{"formula": "(101) surface of α-cristobalite SiO2 with a single-silanol density of 4.9 nm⁻²", "case": "O atom (in C5H5FeO3; bonded to 2 O) of the adsorbed product of the step O-Fe(C5H5)* + O3 → O-Fe(C5H5O3)* (earlier: FeCp2 binds at O-H and loses Cp as CpH), θ = 0.61 nm⁻²", "xc": "HSE06 ΔSCF on r²SCAN+rVV10 geometries", "remark": "its lab check passed, but had no case like this; the product may have lower forms; less sure, as electrons probably drifted into a level that the hole pulls down", "BE(O 1s) relative to E_vac of the surface prior to adsorption (single-line experimental calibration) [eV]": 540.42, "O 1s binding energy shift relative to the substrate peak [eV]": 2.47}
{"formula": "pristine monoclinic ZrO2(-111)", "case": "surface O atom (bonded to 2 Zr, and to Si of the adsorbate; 0.1 Å above the adsorbate-free surface's top heavy atom) beside intact adsorbed SiH2Cl2, θ = 0.75 nm⁻²", "xc": "HSE06 ΔSCF on r²SCAN+rVV10 geometries", "remark": "its lab check passed, but had no case like this; at best metastable, as a reacted form is lower", "BE(O 1s) relative to E_vac of the surface prior to adsorption (single-line experimental calibration) [eV]": 535.83, "O 1s binding energy shift relative to the substrate peak [eV]": 0.65}
{"formula": "bare β-Si3N4(0001)", "case": "O atom (bonded to C, and to Si of the surface; one of 3 alike) of intact adsorbed W(CO)6, coverage 0.67 per nm²", "xc": "PBEsol ΔSCF on r²SCAN+rVV10 geometries", "remark": "its lab check passed, but had no case like this; the surface is metastable, as it has a lower form", "BE(O 1s) relative to E_vac of the surface prior to adsorption (single-line experimental calibration) [eV]": 537.22}
{"formula": "hydroxylated (001) surface of anatase TiO2 with 4.7 terminal OH groups per nm²", "case": "surface O atom (bonded to H and Ti, and to In of the adsorbate; donating an H bond to O; 0.1 Å below the adsorbate-free surface's top heavy atom) beside intact adsorbed InMe3, θ = 0.78 nm⁻²", "xc": "HSE06 ΔSCF on r²SCAN+rVV10 geometries", "remark": "its lab check passed, but had no case like this; the real surface's full reconstruction is left out", "BE(O 1s) relative to E_vac of the surface prior to adsorption (single-line experimental calibration) [eV]": 536.46, "O 1s binding energy shift relative to the substrate peak [eV]": 0.71}
{"formula": "fluorinated (111) face of bixbyite-structured Y2O3 carrying 3.1 bridging fluorine atoms per square nanometer", "case": "surface O atom (bonded to H and 3 Y; 0.5 Å below the adsorbate-free surface's top heavy atom) beside reacted acetic acid (split into C2H3O2 (on Y) and H (on O)), θ = 0.52 nm⁻²", "xc": "r²SCAN ΔSCF on r²SCAN+rVV10 geometries", "remark": "its lab check passed, but had no case like this; other products may be lower", "BE(O 1s) relative to E_vac of the surface prior to adsorption (single-line experimental calibration) [eV]": 536.68, "O 1s binding energy shift relative to the substrate peak [eV]": 2.70, "initial-state part of BE(O 1s) − BE(substrate O 1s) [eV]": 1.44, "final-state (screening) contribution to the O 1s binding energy shift from the substrate line [eV]": 1.26}
{"formula": "bare (010) face of beta-Ga2O3", "case": "surface O atom (bonded to 2 Ga, and to Ge of the adsorbate; level with the adsorbate-free surface's top heavy atom) beside reacted GeH4 (split into GeH3 (on O) and H (on Ga)), θ = 0.73 nm⁻²", "xc": "PBEsol ΔSCF on r²SCAN+rVV10 geometries", "remark": "its lab check passed, but had no case like this; the surface is metastable, as it has a lower form; other products may be lower", "BE(O 1s) relative to E_vac of the surface prior to adsorption (single-line experimental calibration) [eV]": 537.13, "O 1s binding energy shift relative to the substrate peak [eV]": 0.71}
{"formula": "hydroxylated monoclinic HfO2(001) surface (7.6 bridging OH/nm²)", "case": "O atom (in C5HF6O2; bonded to C; accepting 2 H bonds from O) of reacted hexafluoroacetylacetone (enol) (split into C5HF6O2 (on Hf) and H (on O)), θ = 0.95 nm⁻²", "xc": "PBEsol ΔSCF on r²SCAN+rVV10 geometries", "remark": "its lab check passed, but had no case like this; other products may be lower", "BE(O 1s) relative to E_vac of the surface prior to adsorption (single-line experimental calibration) [eV]": 536.93, "O 1s binding energy shift relative to the substrate peak [eV]": 1.52}
{"formula": "Si(111) with a full monolayer of H, one bound to each top Si atom", "case": "O atom (in C3H7O; bonded to C, and to Si of the surface) of reacted acetone (turned into C3H7O (with H from the slab, on Si)), θ = 0.87 nm⁻²", "xc": "PBEsol ΔSCF on r²SCAN+rVV10 geometries", "remark": "other products may be lower", "BE(O 1s) relative to E_vac of the surface prior to adsorption (single-line experimental calibration) [eV]": 536.17}
{"formula": "(OH + H)/GaAs(110) (one Ga-OH bond per top Ga, one As-H bond per top As)", "case": "surface O atom (bonded to H and Ga, and to Zn of the adsorbate; level with the adsorbate-free surface's top heavy atom) beside the adsorbed product of the step O-H* + ZnEt2 → O-ZnEt* + C2H6, θ = 0.74 nm⁻²", "xc": "HSE06 ΔSCF on r²SCAN+rVV10 geometries", "remark": "its lab check passed, but had no case like this; the surface is metastable, as it has a lower form; the product may have lower forms", "BE(O 1s) relative to E_vac of the surface prior to adsorption (single-line experimental calibration) [eV]": 536.27}
{"formula": "amorphous Al2O3 with 7.2 OH per nm²", "case": "surface O atom (bonded to H and Al, and to Ta of the adsorbate; level with the adsorbate-free surface's top heavy atom) beside intact adsorbed Ta(NtBu)(NEt2)3, coverage 0.45 per nm²", "xc": "HSE06 ΔSCF on r²SCAN+rVV10 geometries", "remark": "its lab check passed, but had no case like this; one small patch, and a learned potential made the glass; the surface is metastable, as it has a lower form; at best metastable, as a reacted form is lower", "BE(O 1s) relative to E_vac of the surface prior to adsorption (single-line experimental calibration) [eV]": 536.64, "O 1s binding energy shift relative to the substrate peak [eV]": 0.65}
{"formula": "hydroxylated w-ZnO(0001) with a bridging OH coverage of 5.6 nm⁻²", "case": "O atom (in C2H5OZn; bonded to C and Zn, and to Zn of the surface) of the adsorbed product of the step O-ZnEt* + H2O2 → O-Zn(OEt)* + H2O (earlier: ZnEt2 binds at O-H and loses Et as C2H6), θ = 0.92 nm⁻²", "xc": "r²SCAN ΔSCF on r²SCAN+rVV10 geometries", "remark": "its lab check passed, but had no case like this; the slab has an unscreened polarization field; the slab's own field lowers the top's lines by roughly 0.2 eV against the substrate's; the product may have lower forms", "BE(O 1s) relative to E_vac of the surface prior to adsorption (single-line experimental calibration) [eV]": 534.16, "O 1s binding energy shift relative to the substrate peak [eV]": 0.89, "initial-state part of BE(O 1s) − BE(substrate O 1s) [eV]": 0.04}
{"formula": "amorphous Ta2O5 with a surface OH density of 4.7 nm⁻²", "case": "surface O atom (bonded to Ta, and to Ta of the adsorbate; 0.8 Å below the adsorbate-free surface's top heavy atom) beside the adsorbed product of the step O-H* + O-Ta(NtBu)(NEt2)2* → (O)2Ta(NtBu)(NEt2)* + HNEt2 (earlier: Ta(NtBu)(NEt2)3 binds at O-H and loses NEt2 as HNEt2), θ = 0.79 nm⁻²", "xc": "PBEsol ΔSCF on r²SCAN+rVV10 geometries", "remark": "its lab check passed, but had no case like this; one small patch, and a learned potential made the glass; the surface is metastable, as it has a lower form; the product may have lower forms", "BE(O 1s) relative to E_vac of the surface prior to adsorption (single-line experimental calibration) [eV]": 535.45, "O 1s binding energy shift relative to the substrate peak [eV]": 0.11}
{"formula": "OH- and H-passivated Ge(100)-2×1 (one of each per dimer, OH lining one side of the row and H the other)", "case": "surface O atom (bonded to H and Ge, and to Mg of the adsorbate; 0.1 Å below the adsorbate-free surface's top heavy atom) beside the adsorbed product of the step O-H* + MgCp2 → O-Mg(C5H5)* + CpH, θ = 0.78 nm⁻²", "xc": "r²SCAN ΔSCF on r²SCAN+rVV10 geometries", "remark": "its lab check passed, but had no case like this; the product may have lower forms", "BE(O 1s) relative to E_vac of the surface prior to adsorption (single-line experimental calibration) [eV]": 537.04}
{"formula": "pristine Rh(111)", "case": "O atom (in C5H7O2; bonded to C, and to Rh of the surface) of the adsorbed product of the step Cu(acac)2 → Cu(acac)* + acac*, θ = 1.01 nm⁻²", "xc": "r²SCAN ΔSCF on r²SCAN+rVV10 geometries", "remark": "its lab check passed, but had no case like this; the product may have lower forms", "O 1s core-level binding energy relative to EF (calibrated against one experimental peak) [eV]": 530.20}
{"formula": "pristine Ti(0001)", "case": "O atom (in O2Ru; bonded to Ru, and to 3 Ti of the surface; one of 2 alike) of reacted RuO4 (split into ORu (on Ti) and 3 × O (on Ti)), θ = 0.84 nm⁻²", "xc": "PBEsol ΔSCF on r²SCAN+rVV10 geometries", "remark": "its lab check passed, but had no case like this; other products may be lower", "O 1s core-level binding energy relative to EF (calibrated against one experimental peak) [eV]": 531.00}
{"formula": "OH/H2O-terminated AlN(0001) (3:1, one adsorbate on each top Al atom)", "case": "surface O atom (bonded to 2 H and Al; donating an H bond to O; level with the adsorbate-free surface's top heavy atom) beside intact adsorbed SiH2Cl2, θ = 1.00 nm⁻²", "xc": "HSE06 ΔSCF on r²SCAN+rVV10 geometries", "remark": "its lab check passed, but had no case like this; the slab has an unscreened polarization field; the surface is metastable, as it has a lower form; the slab's own field lowers the top's lines by roughly 0.55 eV against the substrate's; at best metastable, as a reacted form is lower; a bond of the surface opens", "BE(O 1s) relative to E_vac of the surface prior to adsorption (single-line experimental calibration) [eV]": 538.34}
{"formula": "clean InP(110)", "case": "O atom (bonded to O, and to In of the surface) of intact adsorbed O2, θ = 0.68 nm⁻²", "xc": "PBEsol ΔSCF on r²SCAN+rVV10 geometries", "remark": "its lab check passed, but had no case like this; a bond of the surface opens; less sure, as electrons probably drifted into a level that the hole pulls down", "BE(O 1s) relative to E_vac of the surface prior to adsorption (single-line experimental calibration) [eV]": 535.87}
{"formula": "OH/4H-SiC(0001) (1 OH on every top-layer Si)", "case": "O atom (bonded to C and Al; accepting 2 H bonds from O) of intact adsorbed AlMe2(OiPr), θ = 1.02 nm⁻²", "xc": "r²SCAN ΔSCF on r²SCAN+rVV10 geometries", "remark": "its lab check passed, but had no case like this; an idealized termination", "BE(O 1s) relative to E_vac of the surface prior to adsorption (single-line experimental calibration) [eV]": 536.15}
{"formula": "hydroxyl-terminated MgO(111) with 13.1 bridging OH groups per square nanometer", "case": "surface O atom (bonded to 2 H and 3 Mg; donating an H bond to Br, donating 2 H bonds to O; 0.2 Å above the adsorbate-free surface's top heavy atom) beside reacted HBr (split into Br (with no bond to the surface) and H (on O)), θ = 1.09 nm⁻²", "xc": "HSE06 ΔSCF on r²SCAN+rVV10 geometries", "remark": "its lab check passed, but had no case like this; other products may be lower", "BE(O 1s) relative to E_vac of the surface prior to adsorption (single-line experimental calibration) [eV]": 536.06, "O 1s binding energy shift relative to the substrate peak [eV]": 3.97}
{"formula": "Si0.5Ge0.5(100), with OH on each dimer's Si and H on its Ge, on alternate sides of the row", "case": "surface O atom (bonded to Si, and to Ti of the adsorbate; level with the adsorbate-free surface's top heavy atom) beside the adsorbed product of the step O-H* + Ti(NMe2)4 → O-Ti(NMe2)3* + HNMe2, coverage 0.82 per nm²", "xc": "PBEsol ΔSCF on r²SCAN+rVV10 geometries", "remark": "its lab check passed, but had no case like this; one random arrangement of the alloy; the product may have lower forms", "BE(O 1s) relative to E_vac of the surface prior to adsorption (single-line experimental calibration) [eV]": 534.79}
{"formula": "amorphous HfO2 layer between (001)-oriented Ti3AlC electrodes", "case": "O atom (bonded to 4 Hf at 2.03 to 2.81 Å; 3.4 Å from the defect's centre; 4.5 Å into the amorphous HfO2 from the electrode's outer plane) at N on O's site (1.6 Å into the amorphous HfO2 from the electrode's outer plane) in a stack", "xc": "r²SCAN ΔSCF", "remark": "atoms' shifts narrowly missed their lab check; one small model of the interface; the stack's own moments are left out; the oxide's binding energies are probably too high", "O 1s BE (vs. EF, calibrated to one measured line) [eV]": 530.93}
{"formula": "bare hexagonal La2O3(0001)", "case": "surface O atom (bonded to 4 La; 0.9 Å below the adsorbate-free surface's top heavy atom) beside reacted HBr (split into Br (on La) and H (on O)), coverage 0.83 per nm²", "xc": "r²SCAN ΔSCF on r²SCAN+rVV10 geometries", "remark": "its lab check passed, but had no case like this; other products may be lower; a little less sure, as it converged slowly", "BE(O 1s) relative to E_vac of the surface prior to adsorption (single-line experimental calibration) [eV]": 532.97}
{"formula": "pristine W(110)", "case": "O atom (bonded to C and Al, and to W of the surface) of intact adsorbed AlMe2(OiPr), θ = 0.88 nm⁻²", "xc": "RPBE ΔSCF on r²SCAN+rVV10 geometries", "remark": "its lab check passed, but had no case like this; at best metastable, as a reacted form is lower", "O 1s core-level binding energy relative to EF (calibrated against one experimental peak) [eV]": 531.67}
{"formula": "Ir(111) with a quarter monolayer of O adsorbed at fcc hollows in a (2×2) pattern", "case": "surface O atom (bonded to Ir, and to Mo of the adsorbate; 0.8 Å above the adsorbate-free surface's top heavy atom) beside intact adsorbed MoCl5, θ = 0.98 nm⁻²", "xc": "PBEsol ΔSCF on r²SCAN+rVV10 geometries", "remark": "its lab check passed, but had no case like this; may be in another magnetic state; at best metastable, as a reacted form is lower; a bond of the surface opens", "O 1s core-level binding energy relative to EF (calibrated against one experimental peak) [eV]": 530.58}